Simulation summary

Calculations on solute Mo atoms in palladium silicide (Pd2Si) [#189] (element-rich limits at μi = μi(pure element) or where a vacancy formation energy reaches zero, other compounds neglected) with r²SCAN (remark: this method missed its lab check) yield an equilibrium activation energy Q for diffusion via Pd vacancies in the Pd-rich limit, measured from its lowest-energy site of 3.24 eV and an equilibrium activation energy Q for diffusion via Pd vacancies in the Si-rich limit, measured from its lowest-energy site of 1.88 eV.